Computed values

Within EAM (force field), Fe2Co (space group Fd-3m) (remark: without LO-TO splitting) is found to have a top optical phonon of 502 cm-1.
Within r2SCAN, BaBi (space group P-6m2) (remark: without LO-TO splitting) is found to have a top optical phonon of 102 cm-1.
Within PET-MAD-S 1.6 (machine-learned potential), chalcopyrite cadmium silicon arsenide (remark: without LO-TO splitting) is found to have a top optical phonon of 380 cm-1.
Within SevenNet-0 (machine-learned potential), LuFCl$_{2}$ (space group C2/c, monoclinic) (remark: without LO-TO splitting) is found to have a top optical phonon of 450 cm-1.
Within PBEsol, BeZn$_{3}$Te$_{4}$ (space group P-43m, cubic) (+3% equibiaxial strain in (001)) (remark: without LO-TO splitting) is found to have a top optical phonon of 411 cm-1.
Within PBEsol, titania-II (space group Pbcn, orthorhombic) (+1.2% axial strain in the [010] direction) (remark: without LO-TO splitting) is found to have a top optical phonon of 804 cm-1. In the lab, unstrained TiO2 (rutile, P42/mnm) shows a highest zone-centre phonon of 826 cm⁻¹ (B2g, highest Raman-active mode).
Within PBEsol, Rb$_{2}$LiInF$_{6}$ (space group Fm-3m, cubic) (remark: without LO-TO splitting) is found to have a top optical phonon of 484 cm-1.
Within HSE06, In$_{5}$GaP$_{4}$Sb$_{2}$ (space group C222, orthorhombic) (uniaxial strain ∥ [010]: +1%, transverse dimensions constant) (remark: without LO-TO splitting) is found to have a top optical phonon of 328 cm-1.
PdPt5Ag2 (space group Immm) was studied in EAM (force field) (remark: without LO-TO splitting), where its top optical phonon equals 219 cm-1.
SrMg2InAl (space group I4mm) was studied in PBEsol (remark: without LO-TO splitting), where its top optical phonon equals 275 cm-1.
Be$_{5}$Zn (space group F-43m, cubic) was studied in HSE06 (remark: without LO-TO splitting), where its top optical phonon equals 869 cm-1.
Nb$_{3}$Mo$_{4}$ (space group R-3m, rhombohedral) was studied in PBEsol (remark: without LO-TO splitting), where its top optical phonon equals 250 cm-1.